r²SCAN+rVV10 gives initially bare rutile GeO2(110), after replacing 5.6 O per nm² by S (1.07 nm² slab cell) (remark: a rebuilt layer, which a real surface needn't reach; sensitive to the slab's thickness) a mean net atomic charge (Bader) of added S with 2 Ge neighbours of -0.72 e and a mean S-Ge bond distance for added S coordinated to 2 Ge of 2.239 Å.

r²SCAN+rVV10 predicts that O/Nb(110) with 9.8 O atoms nm⁻² adsorbed on the originally clean surface (0.92 nm² slab cell) has a mean net atomic charge (Bader) of added O with 3 Nb neighbours of -1.20 e and a mean O-Nb bond distance for added O coordinated to 3 Nb of 2.040 Å.

r²SCAN+rVV10 gives S/Ir(100) with 0.9 S atoms nm⁻² adsorbed on the originally clean surface (1.18 nm² slab cell) a mean net atomic charge (Bader) of added S with 4 Ir neighbours of -0.33 e and a mean S-Ir bond distance for added S coordinated to 4 Ir of 2.395 Å.

r²SCAN+rVV10 gives hydroxylated α-Al2O3(1-102), with 4.1 terminal OH and 4.1 bridging OH per nm², after adsorbing 1.6 HCl per nm² (1.22 nm² slab cell) (remark: the starting surface has a lower form) a mean net atomic charge (Bader) of added Cl with 1 Al neighbours of -0.81 e and a mean Cl-Al bond distance for added Cl coordinated to 1 Al of 2.292 Å.

r²SCAN+rVV10 gives NH₂/H-terminated GaN(101̄0) (NH₂ on every top Ga, H on every top N) with 1.0 HF nm⁻² adsorbed (0.99 nm² slab cell) a mean net atomic charge (Bader) of added F with 1 Ga neighbours of -0.78 e and a mean F-Ga bond distance for added F coordinated to 1 Ga of 1.813 Å.

r²SCAN+rVV10 gives initially bare Si-Co-Si-trilayer-terminated CoSi₂(111) after adsorption of 24.6 O per nm² (1.10 nm² slab cell) (remark: a rebuilt layer, which a real surface needn't reach; the slab may be too thin) a mean net atomic charge (Bader) of added O with 2 Si neighbours of -1.67 e and a mean O-Si bond distance for added O coordinated to 2 Si of 1.614 Å.

r²SCAN+rVV10 predicts that diamond(100)-(2×1), with one H on each dimer atom, after replacing 11.9 H per nm² by F (1.01 nm² slab cell) has a mean net atomic charge (Bader) of added F with 1 C neighbours of -0.66 e and a mean F-C bond distance for added F coordinated to 1 C of 1.362 Å.

r²SCAN+rVV10 gives silicon (110), monolayer hydrogen-terminated (one H per top Si atom), after 9.6 H per nm² are replaced by iodine (1.25 nm² slab cell) (remark: a rebuilt layer, which a real surface needn't reach) a mean net atomic charge (Bader) of added I with 1 Si neighbours of -0.51 e and a mean I-Si bond distance for added I coordinated to 1 Si of 2.458 Å.

r²SCAN+rVV10 predicts that tetragonal SrTiO₃(001) (SrO termination), clean at the outset, after O→Br exchange of 0.8 O per nm² with 2 Br per O removed (1.21 nm² slab cell) has a mean net atomic charge (Bader) of added Br with 4 Sr neighbours of -0.82 e and a mean Br-Sr bond distance for added Br coordinated to 4 Sr of 3.213 Å.

r²SCAN+rVV10 predicts that S/Cu(100) with 1.0 S atoms nm⁻² adsorbed on the originally clean surface (1.01 nm² slab cell) has a mean net atomic charge (Bader) of added S with 4 Cu neighbours of -0.71 e and a mean S-Cu bond distance for added S coordinated to 4 Cu of 2.261 Å.

r²SCAN+rVV10 predicts that initially clean anatase TiO₂(001) after adsorption of 1.6 HF/nm² (1.28 nm² slab cell) (remark: a rebuilt layer, which a real surface needn't reach; the starting surface has a lower form) has a mean net atomic charge (Bader) of added H with 1 O neighbours of 0.66 e and a mean H-O bond distance for added H coordinated to 1 O of 0.977 Å.

r²SCAN+rVV10 predicts that S/Ni(111) with 14.4 S atoms nm⁻² adsorbed on the originally clean surface (0.62 nm² slab cell) (remark: a rebuilt layer, which a real surface needn't reach; its electronic state is in doubt) has a mean net atomic charge (Bader) of added S with 4 Ni neighbours of -0.53 e and a mean S-Ni bond distance for added S coordinated to 4 Ni of 2.190 Å.